DFT results

TaO2(ClO2) [Pm] by r²SCAN+rVV10 => heat of formation -1.65 eV per atom
Cs2LiVO4 [Cmc21] by r²SCAN+rVV10 => heat of formation -2.50 eV per atom